First-principles data

[DFT-PBE] MnP-type PtGe (Pnma): density of states within about 0.2 eV of the Fermi level = 0.267 states/eV per atom
[TPSS] InGaAl4N6 (Cm): computed smallest direct gap = 2.265 eV
[DFT-PBE] ordered Hf0.5Zr0.5S2, nanosheet, biaxially strained in plane by -3%: electron affinity = 5.36 eV
[PW91] CrNaSe2 (R-3m, No. 166), biaxial ε∥ = +3%, (0001) plane: largest spin moment on one atom = 3.355 μB, energy relative to the unstrained cell = 12.41 meV/atom, mean in-plane stress, positive in tension = 2.976 GPa; vs measured: unstrained CrNaSe2 (R-3m): ordered moment 2.36 μB (for Cr, powder neutron diffraction)